Calculated properties

crystal  space group  functional  remark  magnetization M [μ_B/atom]
KLaBiSb3O11  P23  r2SCAN+U  -  0.0
Ge5As4  C2/m  DFT (r2SCAN)  -  0.0
tetragonal Al2SbP  I-42d, #122  DFT (r2SCAN)  -  0.0
hexagonal Ti6WO3  P63/mmc, #194  DFT (r2SCAN)  -  0.0
hexagonal Na8SiO6  P63cm, #185  DFT (r2SCAN)  -  0.0
orthorhombic Ti2Ta2Re2AgIn  Pmma, #51  DFT (r2SCAN)  -  0.0
triclinic Lu8YAl7O24  P-1, #2  PBE0  -  0.0
triclinic MnAl30HfO48  P1, #1  DFT (r2SCAN)  the magnetic order is undecided  0.1
tetragonal Pt3Sn  I4/mmm, #139  DFT (r2SCAN)  -  0.0
NaGdAu14Se16  C2/m  r2SCAN+rVV10  the magnetic order is undecided  0.2
hexagonal ZnBe2Te3  P61, #169  r2SCAN+rVV10  -  0.0
triclinic Mg8Ta3NbN12  P1, #1  DFT (r2SCAN)  -  0.0
monoclinic MoTeSe  C2/m, #12  rev-vdW-DF2  -  0.0
orthorhombic VNiPt2  Pmmn, #59  DFT (r2SCAN)  -  0.0
trigonal PtSeS  P3m1, #156  r2SCAN+rVV10  -  0.0
BaAgCuTe2  Pnma  HSE06+D3  -  0.0